Simulation summary

r2SCAN predicts that Sb in place of Si at the interface of C49-TiSi2(131) on Si(111) (1.3×10¹⁴ per cm²) (remark: an idealized interface; this method failed its lab check) has an n-SBH shift relative to the undoped interface of -0.15 eV.
HSE06 predicts that (111)-oriented TiSi contact on (001)-oriented silicon, with gallium substituted for silicon at the interface (1.12×10¹⁴ per cm²) (remark: an idealized interface; the same calculation in r2SCAN failed its lab check) has an n-SBH shift relative to the undoped interface of 0.03 eV.
r2SCAN gives NiSi(001)/Si(001) interface with Al substituted for Si (0.56×10¹⁴ per cm²) (remark: an idealized interface; this method failed its lab check) an n-SBH shift relative to the undoped interface of -0.01 eV.
HSE06 predicts that substitutional Te on the N site at the Pd(001)/GaN(0001) interface (1.42×10¹⁴ per cm²) (remark: a coarse k-mesh; an idealized interface; the same calculation in r2SCAN failed its lab check on Si and Ge) has an n-SBH shift relative to the undoped interface of -0.27 eV.
HSE06 predicts that S in place of Si at the interface of Er3Si5(0001) on Si(111) (1.3×10¹⁴ per cm²) (remark: a coarse k-mesh; a lone dopant may differ; an idealized interface; the same calculation in r2SCAN failed its lab check) has an n-SBH shift relative to the undoped interface of 0.00 eV.
r2SCAN gives Si→N substitution at the CoSi<sub>2</sub>(001)/Si(001) interface (0.5 ML Co model) (1.69×10¹⁴ per cm²) (remark: another sort of site lies lower; a lone dopant may differ; an idealized interface; this method failed its lab check) an n-SBH shift relative to the undoped interface of -0.16 eV.
HSE06 gives TiN(001)/Si(001) interface with Ge substituted for Si (1.35×10¹⁴ per cm²) (remark: a coarse k-mesh; an idealized interface; the same calculation in r2SCAN failed its lab check) an n-SBH shift relative to the undoped interface of -0.01 eV.
r2SCAN gives Te in place of P at the interface of TiN(001) on InP(001) (0.72×10¹⁴ per cm²) (remark: the Fermi level reaches a band edge; an idealized interface; this method failed its lab check on Si and Ge) an n-SBH shift relative to the undoped interface of 0.21 eV.
r2SCAN predicts that Si in place of Ga at the interface of Pd(001) on GaAs(001) (1.56×10¹⁴ per cm²) (remark: a lone dopant may differ; an idealized interface; this method failed its lab check on Si and Ge) has an n-SBH shift relative to the undoped interface of -0.09 eV.
r2SCAN gives Zn_Ga substitutional defect at the TiN(111)/GaN(10-10) heterointerface (0.76×10¹⁴ per cm²) (remark: an idealized interface; this method failed its lab check on Si and Ge) an n-SBH shift relative to the undoped interface of 0.16 eV.
HSE06 predicts that substitutional Pt on the Ti site at the C49-TiSi<sub>2</sub>(021)/Si(110) interface (1.19×10¹⁴ per cm²) (remark: another sort of site lies lower; a nearly equal site gives another shift; an idealized interface; the same calculation in r2SCAN failed its lab check) has an n-SBH shift relative to the undoped interface of -0.05 eV.
r2SCAN gives 4H-SiC(0001)/TiC(111) heterointerface with N atoms occupying C sites (0.76×10¹⁴ per cm²) (remark: an idealized interface; this method failed its lab check on Si and Ge) an n-SBH shift relative to the undoped interface of 0.00 eV.
HSE06 gives Bi in place of Si at the interface of Ti5Si3(10-11) on Si(001) (1.69×10¹⁴ per cm²) (remark: another sort of site lies lower; a lone dopant may differ; an idealized interface; the same calculation in r2SCAN failed its lab check) an n-SBH shift relative to the undoped interface of 0.07 eV.
HSE06 predicts that (0001)-oriented Y<sub>3</sub>Si<sub>5</sub> contact on (111)-oriented silicon, with aluminum substituted for silicon at the interface (1.3×10¹⁴ per cm²) (remark: an idealized interface; the same calculation in r2SCAN failed its lab check) has an n-SBH shift relative to the undoped interface of 0.30 eV.
r2SCAN predicts that interfacial Ga on Si lattice sites at the Al(001)/Si(001) contact (0.42×10¹⁴ per cm²) (remark: another sort of site lies lower; an idealized interface; this method failed its lab check) has an n-SBH shift relative to the undoped interface of 0.00 eV.
r2SCAN gives (001)-oriented TiSi contact on (111)-oriented silicon, with aluminum substituted for silicon at the interface (0.49×10¹⁴ per cm²) (remark: a nearly equal site gives another shift; an idealized interface; this method failed its lab check) an n-SBH shift relative to the undoped interface of 0.10 eV.
HSE06 predicts that Si in place of Ga at the interface of Au(001) on GaAs(001) (1.56×10¹⁴ per cm²) (remark: a coarse k-mesh; a lone dopant may differ; an idealized interface; the same calculation in r2SCAN failed its lab check on Si and Ge) has an n-SBH shift relative to the undoped interface of -0.18 eV.
HSE06 gives Be in place of Ga at the interface of Pt(311) on GaN(10-10) (2.02×10¹⁴ per cm²) (remark: an idealized interface; the same calculation in r2SCAN failed its lab check on Si and Ge) an n-SBH shift relative to the undoped interface of 0.03 eV.
HSE06 predicts that sulfur impurity on the Si site at the C49 TiSi<sub>2</sub>(010)/Si(001) interface (1.69×10¹⁴ per cm²) (remark: a nearly equal site gives another shift; an idealized interface; the same calculation in r2SCAN failed its lab check) has an n-SBH shift relative to the undoped interface of -0.03 eV.
r2SCAN predicts that Zn substituting for Ga at the Pt(001)/GaAs(001) interface (1.56×10¹⁴ per cm²) (remark: an idealized interface; this method failed its lab check on Si and Ge) has an n-SBH shift relative to the undoped interface of 0.29 eV.
r2SCAN gives O_N substitutional defect at the TiN(111)/GaN(10-10) heterointerface (3.03×10¹⁴ per cm²) (remark: a lone dopant may differ; an idealized interface; this method failed its lab check on Si and Ge) an n-SBH shift relative to the undoped interface of -0.07 eV.
r2SCAN predicts that CoSi<sub>2</sub>(110)/Si(110), O interstitial at the interface (0.8×10¹⁴ per cm²) (remark: an idealized interface; this method failed its lab check) has an n-SBH shift relative to the undoped interface of -0.01 eV.
r2SCAN predicts that Pt in place of Ni at the interface of NiGe(010) on Ge(001) (0.78×10¹⁴ per cm²) (remark: the Fermi level reaches a band edge; an idealized interface; this method failed its lab check) has an n-SBH shift relative to the undoped interface of -0.01 eV.
r2SCAN predicts that (101)-oriented NiGe contact on (111)-oriented germanium, with antimony substituted for germanium at the interface (0.9×10¹⁴ per cm²) (remark: an idealized interface; this method failed its lab check) has an n-SBH shift relative to the undoped interface of 0.03 eV.
HSE06 predicts that Te substituting for As at the Au(001)/GaAs(001) interface (1.56×10¹⁴ per cm²) (remark: a coarse k-mesh; a lone dopant may differ; an idealized interface; the same calculation in r2SCAN failed its lab check on Si and Ge) has an n-SBH shift relative to the undoped interface of -0.36 eV.
HSE06 predicts that NiSi(001)/Si(001), H interstitial at the interface (1.12×10¹⁴ per cm²) (remark: an idealized interface; the same calculation in r2SCAN failed its lab check) has an n-SBH shift relative to the undoped interface of -0.01 eV.
HSE06 gives F as an interstitial at the interface of Er3Si5(0001) on Si(111) (1.3×10¹⁴ per cm²) (remark: a coarse k-mesh; an idealized interface; the same calculation in r2SCAN failed its lab check) an n-SBH shift relative to the undoped interface of -0.01 eV.
r2SCAN gives PtSi(110)//Si<sub>0.5</sub>Ge<sub>0.5</sub>(111) interface, Te on Ge/Si site (1.25×10¹⁴ per cm²) (remark: a nearly equal site gives another shift; the Fermi level reaches a band edge; a lone dopant may differ; an idealized interface; this method failed its lab check) an n-SBH shift relative to the undoped interface of -0.47 eV.
r2SCAN gives selenium impurity on the Si site at the C49 TiSi<sub>2</sub>(131)/Si(111) interface (0.65×10¹⁴ per cm²) (remark: a nearly equal site gives another shift; an idealized interface; this method failed its lab check) an n-SBH shift relative to the undoped interface of -0.18 eV.
r2SCAN gives TiN(001)/Si(001), Cl interstitial at the interface (1.35×10¹⁴ per cm²) (remark: the Fermi level reaches a band edge; a lone dopant may differ; an idealized interface; this method failed its lab check) an n-SBH shift relative to the undoped interface of 0.24 eV.
HSE06 predicts that tellurium impurity on the Si site at the C49 TiSi<sub>2</sub>(021)/Si(110) interface (1.19×10¹⁴ per cm²) (remark: an idealized interface; the same calculation in r2SCAN failed its lab check) has an n-SBH shift relative to the undoped interface of -0.29 eV.
r2SCAN gives B in place of Si at the interface of WSi2(110) on Si(001) (0.56×10¹⁴ per cm²) (remark: an idealized interface; this method failed its lab check) an n-SBH shift relative to the undoped interface of -0.02 eV.